DFT results

Within r2SCAN, arsenic incorporated on the sulfur sublattice (As_S) in Cd3SeS2 (Imm2) (site fraction 1/10) is found to have a unit cell dimension a of 4.243 Å, a lattice parameter b of 12.63 Å, a cell length c of 5.971 Å, a mean dopant-site bond length (CN = 4) of 2.589 Å and a change in cell volume per atom of 0.689 %.